Formula & System & Functional & Remark & ¹⁷O NMR quadrupolar coupling parameter C_Q [MHz] & Asymmetry parameter of the nuclear quadrupole interaction \\
\hline
InGaZnO$_{4}$ in the amorphous phase & O atom (bonded to 3 In at 2.08 to 2.14 Å), defect-free, quenched sample 4 & r²SCAN & such values missed their lab check; a learned potential made the glass & 4.62 & 0.54 \\